Computed values

When the reaction Ru(chd)(CO)3 → RuC9H8O3(NH2)* (in which the surface's Si-N bond parts, with what it took from the surface in brackets; Ru(chd)(CO)3 = tricarbonyl(1,3-cyclohexadiene)ruthenium) at a full inhibitor layer of acetylacetone (enol) (bound by Hacac + NH2* → C5H7O2* + NH3; 3.4 per nm²), less one molecule per cell, on amorphous Si3N4 surface with 4.3 NH2 nm⁻² and 4.3 NH nm⁻² (1.16 nm² cell, gas at 10 Pa) is calculated with transition-state theory on ωB97M-V//r2SCAN+rVV10 (remark: not checked against measurements; a lower path may exist; its edge-sharing tetrahedra may be unusually reactive; one patch of a glass that a learned potential made; the product can fall back, so it assumes a further step that takes 1 s; the slab has a lower form; with estimated vibrations), the common logarithm of the net per-site reaction rate in s⁻¹ at 150 °C, competition from other reactions ignored is -20.3, the common logarithm of the net per-site reaction rate in s⁻¹ at 250 °C, competition from other reactions ignored is -19.5 and the common logarithm of the net per-site reaction rate in s⁻¹ at 350 °C, competition from other reactions ignored is -18.9.

When the reaction C5H13O3Si* + H* → C5H14O3Si at a full inhibitor layer of trimethoxy(propyl)silane (bound by Si(nPr)(OMe)3 + H* → SiC5H13O2* + CH4O; 2.8 per nm²) on non-crystalline SiO2 with 4.1 surface OH groups per square nanometer (1.45 nm² cell) is calculated with transition-state theory on ωB97M-V//r2SCAN+rVV10 (remark: r2SCAN+rVV10 missed its lab check on layers' densities and losses; a higher saddle may lie on the way; one patch of a glass that a learned potential made; the loss may only thin the layer; the slab has a lower form; with estimated vibrations), the common logarithm of the net per-site reaction rate in s⁻¹ at 150 °C, competition from other reactions ignored is -31.2, the common logarithm of the net per-site reaction rate in s⁻¹ at 250 °C, competition from other reactions ignored is -22.9, the common logarithm of the net per-site reaction rate in s⁻¹ at 350 °C, competition from other reactions ignored is -17.2 and the common logarithm of the net per-site reaction rate in s⁻¹ at 450 °C, competition from other reactions ignored is -13.1.

When the reaction O-H* + HfCl4 → O-HfCl3* + HCl at a full inhibitor layer of HCOOH (bound by HCOOH + OH* → CHO2* + H2O; 6.7 per nm²), less one molecule per cell, on non-crystalline HfO2 with 6.7 surface OH groups per square nanometer (1.19 nm² cell, gas at 10 Pa) is calculated with transition-state theory on HSE06-D3(BJ)//r2SCAN+rVV10 (remark: not checked against measurements; from a constrained structure, not a true saddle; one patch of a glass that a learned potential made; other bonds change too; with estimated vibrations), the common logarithm of the net per-site reaction rate in s⁻¹ at 150 °C, competition from other reactions ignored is -15.9, the common logarithm of the net per-site reaction rate in s⁻¹ at 250 °C, competition from other reactions ignored is -11.3 and the common logarithm of the net per-site reaction rate in s⁻¹ at 350 °C, competition from other reactions ignored is -9.6.

When the reaction MoO2Cl2 → MoO2Cl* + Cl* at a full inhibitor layer of acetic acid (bound by AcOH → C2H3O2* + ½ H2; 7.6 per nm²), less one molecule per cell, on bare Ru(0001) (1.57 nm² cell, gas at 10 Pa) is calculated with transition-state theory on optB88-vdW//r2SCAN+rVV10 (remark: not checked against measurements; from a constrained structure, not a true saddle; the adsorbed precursor is ionized, so this holds only at about one per cell; the product can fall back, so it assumes a further step that takes 1 s; the top may be a constrained point on the way into the layer; with estimated vibrations), the common logarithm of the net per-site reaction rate in s⁻¹ at 250 °C, competition from other reactions ignored is -9.6, the common logarithm of the net per-site reaction rate in s⁻¹ at 400 °C, competition from other reactions ignored is -10.5 and the common logarithm of the net per-site reaction rate in s⁻¹ at 550 °C, competition from other reactions ignored is -11.0.

We ran transition-state theory on rev-vdW-DF2//r2SCAN+rVV10 on the reaction MoO2Cl2 → MoOCl2* + O* at a full inhibitor layer of butanethiol (bound by BuSH → C4H9* + S* + ½ H2; 2.7 per nm²) on clean W(110) (1.48 nm² cell, gas at 10 Pa) (remark: not checked against measurements; from a constrained structure, not a true saddle; the adsorbed precursor is ionized, so this holds only at about one per cell; the inhibitors move aside, over an unknown barrier; with estimated vibrations) and found that its common logarithm of the net per-site reaction rate in s⁻¹ at 250 °C, competition from other reactions ignored is 4.2, its common logarithm of the net per-site reaction rate in s⁻¹ at 400 °C, competition from other reactions ignored is 4.2 and its common logarithm of the net per-site reaction rate in s⁻¹ at 550 °C, competition from other reactions ignored is 2.5.

When the reaction PhPO3H2 → PC6H6O3* + H* (PhPO3H2 = phenylphosphonic acid) on non-crystalline Al2O3 with 7.2 surface OH groups per square nanometer (1.11 nm² cell, gas at 10 Pa) is calculated with transition-state theory on r2SCAN+rVV10 (remark: this method missed its lab check on sticking probabilities; includes a surface proton's move; no saddle was found; one patch of a glass that a learned potential made; the product can fall back, so it assumes a further step that takes 1 s; the slab has a lower form), the common logarithm of the net per-site reaction rate in s⁻¹ at 150 °C, competition from other reactions ignored is 4.3, the common logarithm of the net per-site reaction rate in s⁻¹ at 250 °C, competition from other reactions ignored is 4.3, the common logarithm of the net per-site reaction rate in s⁻¹ at 350 °C, competition from other reactions ignored is 4.1 and the common logarithm of the net per-site reaction rate in s⁻¹ at 450 °C, competition from other reactions ignored is 2.1.